Calculated properties

rVV10 predicts that a neutral vacant bromine site (1-fold site) in NbOBr3 (niobium oxytribromide) (P-42_1m) (supercell of 40 atoms) has a computed largest gap near E_F of 1.328 eV and a computed electronic gap between occupied and empty levels of 0.354 eV.

HSE06+D3(BJ) predicts that a neutral vacant selenium site (site 2 of 2) in NbSe2ICl (P-1) (supercell of 30 atoms) has a computed largest gap near E_F of 1.859 eV and a computed electronic gap between occupied and empty levels of 1.859 eV.

PBE0 predicts that a lead dopant on a silicon site (site 2 of 2) in MgBeSi2P4 (I-4) (sublattice concentration 1/10) has a computed largest gap near E_F of 2.583 eV and a computed electronic gap between occupied and empty levels of 2.583 eV.

r2SCAN predicts that Ba4PbSn3O12 (Im-3m) has a computed largest gap near E_F of 0.742 eV and a computed electronic gap between occupied and empty levels of 0.656 eV.